When YVOSe2 (C2/m) (spins alternating (001) planes) is calculated with BEEF-vdW, the density of states within about 0.2 eV of the Fermi level is 0.664 states/eV per atom and the largest spin moment on one atom is 1.827 μB.
We ran LDA on HfPtVS6 (P312) and found that its density of states within about 0.2 eV of the Fermi level is 0.431 states/eV per atom, its spin polarisation near the Fermi level is 99.82 % and its largest spin moment on one atom is 0.952 μB.
When Fe<sub>3</sub>Al<sub>3</sub>Si (R-3m) is calculated with r²SCAN, the density of states within about 0.2 eV of the Fermi level is 0.624 states/eV per atom, the shear modulus (Hill average) is 120.3 GPa, the Young's modulus (Hill average) is 295.5 GPa, the elastic constant C11 is 354.2 GPa, the elastic constant C12 is 107.3 GPa and the elastic constant C13 is 93.03 GPa.
When Sc<sub>2</sub>Ir<sub>3</sub>Sn<sub>2</sub> (R3m) is calculated with PBEsol+SOC, the density of states within about 0.2 eV of the Fermi level is 0.402 states/eV per atom.
When K2BaPtO4 (I-4m2) is calculated with SCAN, the density of states within about 0.2 eV of the Fermi level is 1.399 states/eV per atom.
When Pd5Ag2As (I4/mmm) (-0.75% biaxial strain in the (110) plane) is calculated with r²SCAN, the density of states within about 0.2 eV of the Fermi level is 0.456 states/eV per atom, the energy relative to the unstrained cell is 0.378 meV/atom and the mean in-plane stress, positive in tension is -0.518 GPa.
We ran HISS on HfRhAgSn (F-43m) and found that its density of states within about 0.2 eV of the Fermi level is 0.132 states/eV per atom, its elastic constant C11 is 160.8 GPa, its elastic constant C12 is 166.7 GPa and its elastic constant C44 is 72.52 GPa.
When Ta<sub>7</sub>Ir (Im-3m) is calculated with r²SCAN, the density of states within about 0.2 eV of the Fermi level is 0.860 states/eV per atom, the shear modulus (Hill average) is 51.90 GPa, the Young's modulus (Hill average) is 144.6 GPa, the elastic constant C11 is 318.3 GPa, the elastic constant C12 is 177.6 GPa and the elastic constant C44 is 42.27 GPa.